Simulation summary

Calculations on adsorbed COOH on Rh(111) with preadsorbed PF3 at 3.0 per nm² (simulation cell of 1.01 nm² in the surface plane) with rev-vdW-DF2 yield a shortest bond from adsorbate O to surface Rh of 2.15 Å, a shortest bond from adsorbate C to surface Rh of 1.97 Å, a longest O-C bond length within the adsorbate of 1.33 Å and a O-H bond length within the adsorbate of 0.98 Å.